NiSi in Pnma, Os on Si's site, rich limits set by the pure elements or spontaneous vacancies, ignoring other compounds
functional: PBEsol on r2SCAN geometries
remark: not checked against measurements
dissolution energy of Os from bulk Os (Ni-rich): 2.14 eV
dissolution energy of Os from bulk Os (Si-rich): 3.32 eV

an extra Ni atom in hydrogenated amorphous silicon carbide (SiC:H) with 42% H, charge 0, mean over cells' lowest sites
functional: DD-PBE0 on r2SCAN geometries
remark: not checked against measurements; the glass is a bond-switching model
incorporation energy relative to an isolated Ni atom: -2.63 eV

Mo3Si (trimolybdenum silicide) in Pm-3n, vanadium on the Mo site, rich limits set by the pure elements or spontaneous vacancies, ignoring other compounds
functional: optB86b-vdW on r2SCAN geometries
remark: not checked against measurements
dissolution energy of V from bulk V (Mo-rich): -0.53 eV
dissolution energy of V from bulk V (Si-rich): -0.93 eV

Co (cobalt) in Fm-3m, vacancy-trapped argon, ferromagnetic, Ar next to 12 Co, including the vacancy's formation, Ar taken from Ar gas
functional: PBEsol on rescaled RPBE geometries
remark: not checked against measurements
heat of solution without zero-point correction: 7.47 eV
dissolution energy with RPBE zero-point correction: 7.49 eV

WC in P-6m2, interstitial Au
functional: PBEsol on r2SCAN geometries
remark: not checked against measurements; it pushes an atom of C off its site
dissolution energy of Au, referenced to bulk Au: 13.17 eV

an extra Y atom in hydrogenated amorphous silicon, with 10% H, charge +3, Fermi level at mid-gap, mean over cells' lowest sites
functional: HSE06 on r2SCAN geometries
remark: not checked against measurements; a learned potential made the glass; the glass settled further in some cells
incorporation energy relative to an isolated Y atom: -4.15 eV

ZrN (zirconium nitride) in Fm-3m, Y on the Zr site (Y_Zr)
functional: r²SCAN
remark: not checked against measurements
solution energy of Y relative to bulk Y and bulk Zr: 0.03 eV

TiB2 (titanium diboride) in P6/mmm, Rh on the B site (Rh_B)
functional: r²SCAN
remark: not checked against measurements; may not be converged with the cell's size
solution energy of Rh relative to bulk Rh and bulk B: 5.79 eV

Ta2C (tantalum hemicarbide) in P-3m1, Ga on the Ta site (Ga_Ta), rich limits set by the pure elements or spontaneous vacancies, ignoring other compounds
functional: RPBE on r2SCAN geometries
remark: not checked against measurements
dissolution energy of Ga from bulk Ga (Ta-rich): 2.69 eV
dissolution energy of Ga from bulk Ga (C-rich): 1.70 eV

interstitial Mo in amorphous CaMgSi2O6, charge +1, Fermi level at mid-gap, mean over cells' lowest sites
functional: r2SCAN+rVV10 on r2SCAN geometries
remark: not checked against measurements; a learned potential made the glass
dissolution energy relative to bulk Mo: 2.21 eV
incorporation energy relative to an isolated Mo atom: -3.77 eV

Hf2Si2O5N2 glass, one Ar atom, at one cell's lowest site, centred 2.55 Å from the nearest atom of the undisturbed glass, closest contact Ar to O 2.77 Å
functional: r2SCAN on r2SCAN+rVV10 geometries
remark: not checked against measurements; a learned potential made the glass
insertion energy (from the gas phase, negative when bound): 1.18 eV

MoSi2 (molybdenum disilicide) in I4/mmm, Mn on the Mo site (Mn_Mo)
functional: RPBE on r2SCAN geometries
remark: not checked against measurements; may not be converged with the cell's size
solution energy of Mn relative to bulk Mn and bulk Mo: 0.88 eV

Ti2AlN in P6_3/mmc, Sn on the Ti site (Sn_Ti)
functional: PBEsol on r2SCAN geometries
remark: not checked against measurements
solution energy of Sn relative to bulk Sn and bulk Ti: 3.97 eV

TiSi2 (titanium disilicide) in Cmcm, chlorine trapped by the silicon vacancy, the lowest of the inequivalent Si sites, Cl next to 4 Ti and 8 Si, including the vacancy's formation, Cl taken from Cl2 gas, removed Si referred to the pure element
functional: r2SCAN+rVV10 on rescaled r2SCAN geometries
remark: not checked against measurements
heat of solution without zero-point correction: 2.15 eV
dissolution energy with r2SCAN zero-point correction: 2.17 eV

interstitial Ni in amorphous GeSe, charge +1, Fermi level at mid-gap, mean over cells' lowest sites
functional: r2SCAN+rVV10 on r2SCAN geometries
remark: not checked against measurements; a learned potential made the glass; charge or spin leaves the guest in some cells
dissolution energy relative to bulk Ni: -0.24 eV
incorporation energy relative to an isolated Ni atom: -5.08 eV

RuAl (ruthenium aluminide) in Pm-3m, Sc on the Al site (Sc_Al), rich limits set by the pure elements or spontaneous vacancies, ignoring other compounds
functional: PBEsol on r2SCAN geometries
remark: not checked against measurements
dissolution energy of Sc from bulk Sc (Ru-rich): -0.93 eV
dissolution energy of Sc from bulk Sc (Al-rich): 0.32 eV

NbAl3 (niobium trialuminide) in I4/mmm, Ni on the Al site (Ni_Al), the lowest of the inequivalent sites, rich limits set by the pure elements or spontaneous vacancies, ignoring other compounds
functional: r²SCAN
remark: not checked against measurements
dissolution energy of Ni from bulk Ni (Nb-rich): -0.03 eV
dissolution energy of Ni from bulk Ni (Al-rich): 0.61 eV

Nb4N3 in I4/mmm, Ni on the Nb site (Ni_Nb), the lowest of the inequivalent sites
functional: r²SCAN
remark: not checked against measurements
solution energy of Ni relative to bulk Ni and bulk Nb: 2.36 eV

interstitial Na in amorphous Mo2C, relaxed from the largest voids, mean over sites
functional: PBEsol on r2SCAN geometries
remark: not checked against measurements; a learned potential made the glass
dissolution energy relative to bulk Na: 3.01 eV

Pd2Si (palladium silicide) in P-62m, Ir on the Si site (Ir_Si), the lowest of the inequivalent sites
functional: optB86b-vdW on r2SCAN geometries
remark: not checked against measurements
solution energy of Ir relative to bulk Ir and bulk Si: 3.20 eV

Ni2Si in Pnma, B trapped at a vacancy of Si, B next to 9 Ni, including the vacancy's formation, B taken from B2H6 with release of H2, removed Si referred to the pure element
functional: PBEsol on rescaled r2SCAN geometries
remark: not checked against measurements
heat of solution without zero-point correction: 1.45 eV
dissolution energy with r2SCAN zero-point correction: 1.09 eV

OsAl in Pm-3m, Pd on the Os site (Pd_Os), rich limits set by the pure elements or spontaneous vacancies, ignoring other compounds
functional: optB86b-vdW on r2SCAN geometries
remark: not checked against measurements
dissolution energy of Pd from bulk Pd (Os-rich): -1.16 eV
dissolution energy of Pd from bulk Pd (Al-rich): -1.90 eV

RhAl in Pm-3m, Li on Rh's site, rich limits set by the pure elements or spontaneous vacancies, ignoring other compounds
functional: r²SCAN
remark: not checked against measurements
dissolution energy of Li from bulk Li (Rh-rich): 1.55 eV
dissolution energy of Li from bulk Li (Al-rich): -0.23 eV

an extra Co atom in amorphous Al3O3N, charge 0, mean over cells' lowest sites
functional: DD-PBE0 on r2SCAN geometries
remark: not checked against measurements; a learned potential made the glass
incorporation energy relative to an isolated Co atom: -0.75 eV

TiSi (titanium monosilicide) in Pnma, Re on the Ti site (Re_Ti)
functional: r²SCAN
remark: not checked against measurements
solution energy of Re relative to bulk Re and bulk Ti: 1.80 eV

extra platinum atom in fluorosilicate glass (SiOF) with F content of 7%, charge -1, Fermi level at mid-gap, mean over cells' lowest sites
functional: PBEsol on r2SCAN geometries
remark: not checked against measurements; the glass is a bond-switching model
dissolution energy relative to bulk Pt: 5.64 eV
incorporation energy relative to an isolated Pt atom: -0.77 eV

interstitial W in amorphous Al3O3N, charge +1, Fermi level at mid-gap, mean over cells' lowest sites
functional: DD-PBE0 on r2SCAN geometries
remark: not checked against measurements; a learned potential made the glass
incorporation energy relative to an isolated W atom: -3.05 eV

ScAl in Pm-3m, Ge on the Al site (Ge_Al)
functional: RPBE on r2SCAN geometries
remark: not checked against measurements
solution energy of Ge relative to bulk Ge and bulk Al: -0.08 eV

NiSi2 (nickel disilicide) in Fm-3m, H interstitial defect (H_i), most stable site, H next to 8 Si and 6 Ni, H taken from H2 gas
functional: r²SCAN
remark: not checked against measurements
heat of solution without zero-point correction: 1.73 eV
E_sol (with ZPE): 1.73 eV

MoC (molybdenum monocarbide) in P-6m2, Re on the Mo site (Re_Mo), rich limits set by the pure elements or spontaneous vacancies, ignoring other compounds
functional: optB86b-vdW on r2SCAN geometries
remark: not checked against measurements
dissolution energy of Re from bulk Re (Mo-rich): 0.05 eV
dissolution energy of Re from bulk Re (C-rich): -0.40 eV

TaN in P-62m, Rh on Ta's site, the lowest of the inequivalent sites, rich limits set by the pure elements or spontaneous vacancies, ignoring other compounds
functional: PBEsol on r2SCAN geometries
remark: not checked against measurements; may not be converged with the cell's size
dissolution energy of Rh from bulk Rh (Ta-rich): 3.36 eV
dissolution energy of Rh from bulk Rh (N-rich): 0.67 eV

V2AlC (vanadium aluminum carbide) in P6_3/mmc, Fe interstitial defect (Fe_i)
functional: r²SCAN
remark: not checked against measurements
dissolution energy of Fe, referenced to bulk Fe: 3.12 eV